1. VMgAsP in P-6m2, superlattice, 2/2 stacking: PBEsol density of electronic states g(E) within roughly 0.4 eV on either side of the Fermi level 0.473 states/eV per atom, spin polarization around the Fermi energy -12.55 %, largest single-site spin moment (m_max) 0.743 μ_B
2. Nb2MoWS2Se6 in Pm, 2 + 2 superlattice: r2SCAN+rVV10 density of electronic states g(E) within roughly 0.4 eV on either side of the Fermi level 0.406 states/eV per atom
3. ordered Zr₀.₅Ti₀.₅N in P-6m2, superlattice, 1/1 stacking: LDA density of electronic states g(E) within roughly 0.4 eV on either side of the Fermi level 0.312 states/eV per atom
4. Ag2Li4BiSb in P4/mmm, 1 + 1 superlattice: PBEsol (remark: doubtful: the cells may differ in a second way, such as a distortion that only some of them made, so their differences needn't come from the stated change) density of electronic states g(E) within roughly 0.4 eV on either side of the Fermi level 0.170 states/eV per atom
5. LaPtSi in I41md: PBE density of electronic states g(E) within roughly 0.4 eV on either side of the Fermi level 0.674 states/eV per atom
6. ZrSnSe4 in C2/m: PBE+D3(BJ) density of electronic states g(E) within roughly 0.4 eV on either side of the Fermi level 0.268 states/eV per atom
7. ordered Zr₀.₅Ti₀.₅ in P-6m2, superlattice, 1/1 stacking: r2SCAN density of electronic states g(E) within roughly 0.4 eV on either side of the Fermi level 1.084 states/eV per atom
8. A15 GaNb₃ in Pm-3n: PBEsol density of electronic states g(E) within roughly 0.4 eV on either side of the Fermi level 1.271 states/eV per atom